Simulation summary

Calculations on Pt7Cu (Fm-3m) with PBEsol with spin–orbit coupling yield a Tc with μ* = 0.10 of 0.48 K and a Tc with μ* = 0.16 of 0.00 K.
With r2SCAN, we obtain for Ir2ZrIn (I4/mmm, no. 139) a Tc with μ* = 0.10 of 0.00 K and a Tc with μ* = 0.16 of 0.00 K.
With r2SCAN, we obtain for Sc5ZrZn4 (P4/mmm) a Tc with μ* = 0.10 of 1.9 K and a Tc with μ* = 0.16 of 0.60 K.
With r2SCAN, we obtain for Ca2PtGe3 (P6/mmm, no. 191) a Tc with μ* = 0.10 of 0.00 K and a Tc with μ* = 0.16 of 0.00 K.
Calculations on Cr3Si-type Nb3Pt with r2SCAN yield a Tc with μ* = 0.10 of 29 K and a Tc with μ* = 0.16 of 24 K.
Calculations on Ca5YZn6 (Cmmm) with r2SCAN yield a Tc with μ* = 0.10 of 0.86 K and a Tc with μ* = 0.16 of 0.19 K.
Calculations on Zr2IrSi2 (P4/mbm, no. 127) with r2SCAN yield a Tc with μ* = 0.10 of 0.37 K and a Tc with μ* = 0.16 of 0.00 K.
With PBEsol with spin–orbit coupling, we obtain for sudburyite (PdSb) (P63/mmc) a Tc with μ* = 0.10 of 1.4 K and a Tc with μ* = 0.16 of 0.48 K.
Calculations on ZrIrSi (Pnma, no. 62) with PBEsol with spin–orbit coupling yield a Tc with μ* = 0.10 of 3.4 K and a Tc with μ* = 0.16 of 1.3 K.
Calculations on LaNi2GeAs (P4/nmm) with r2SCAN yield a Tc with μ* = 0.10 of 0.93 K and a Tc with μ* = 0.16 of 0.20 K.
With r2SCAN, we obtain for Zr2TaNbGe2 (Immm, no. 71) a Tc with μ* = 0.10 of 0.00 K and a Tc with μ* = 0.16 of 0.00 K.
With PBEsol with spin–orbit coupling, we obtain for HfPdGa (P-62c, no. 190) a Tc with μ* = 0.10 of 1.1 K and a Tc with μ* = 0.16 of 0.33 K.
With r2SCAN, we obtain for Sc8N5 (R-3m, no. 166) a Tc with μ* = 0.10 of 0.34 K and a Tc with μ* = 0.16 of 0.00 K.
Calculations on TiW7 (P4/mmm) with PBEsol with spin–orbit coupling yield a Tc with μ* = 0.10 of 0.00 K and a Tc with μ* = 0.16 of 0.00 K.
With r2SCAN, we obtain for Ca2Zn3Ga (Cm, no. 8) a Tc with μ* = 0.10 of 0.18 K and a Tc with μ* = 0.16 of 0.00 K.
Calculations on BaMg6Ag4 (P-6m2, no. 187) with r2SCAN yield a Tc with μ* = 0.10 of 0.93 K and a Tc with μ* = 0.16 of 0.23 K.